DFT results

tetragonal Fe$_4$Ta$_4$Si$_7$ [No. 139] was studied in PBE, where its net magnetic moment μ equals 0.0 μB per atom.